Calculated properties

KNa3(20-21) [No. 194] | r2SCAN | surface energy σ: 0.18 J/m2